Simulation summary

U(C2O4)2·2H2O [C2/c] | r2SCAN+rVV10 | minimum H–O interatomic distance 0.97 Å | minimum C–O interatomic distance 1.25 Å | minimum U–O interatomic distance 2.37 Å
AuSnV₆ [Pm-3] | r2SCAN meta-GGA | V-site μ_spin magnitude (incl. SOC) 1.33 μ_B